Li14P2O3N6 (P-3) was studied in r2SCAN meta-GGA, where its mass-specific isochoric heat capacity at 298 K equals 1.40 kJ/(kg K).
wurtzite AlN (P6_3mc) was studied in r2SCAN meta-GGA, where its mass-specific isochoric heat capacity at 298 K equals 0.724 kJ/(kg K).
Within r2SCAN meta-GGA, SrAl2GeO6 (C2/c) is found to have a mass-specific isochoric heat capacity at 298 K of 0.562 kJ/(kg K).
Within r2SCAN meta-GGA, RbLaSi(CN2)4 (I-4) is found to have a mass-specific isochoric heat capacity at 298 K of 0.583 kJ/(kg K).
Sr4NiO6 (R-3c) was studied in r2SCAN+U, where its mass-specific isochoric heat capacity at 298 K equals 0.452 kJ/(kg K).
Li2VO2(PO4) (Pna2_1) was studied in r2SCAN meta-GGA, where its mass-specific isochoric heat capacity at 298 K equals 0.877 kJ/(kg K).
Within r2SCAN+rVV10, FrYbCl3 (Pm-3m) is found to have a mass-specific isochoric heat capacity at 298 K of 0.240 kJ/(kg K).
BiCdSe2Br (Pnma) was studied in r2SCAN+rVV10, where its mass-specific isochoric heat capacity at 298 K equals 0.217 kJ/(kg K).
Within r2SCAN meta-GGA, AlNb(PO4)2(SO4) (Cc) is found to have a mass-specific isochoric heat capacity at 298 K of 0.653 kJ/(kg K).
Within r2SCAN+rVV10, VO(AsO4) (P21/c) is found to have a mass-specific isochoric heat capacity at 298 K of 0.588 kJ/(kg K).
Within r2SCAN meta-GGA, BaHfN2 (P4/nmm) is found to have a mass-specific isochoric heat capacity at 298 K of 0.239 kJ/(kg K).
Within r2SCAN meta-GGA, Sr6YAl(BO3)6 (R-3) is found to have a mass-specific isochoric heat capacity at 298 K of 0.537 kJ/(kg K).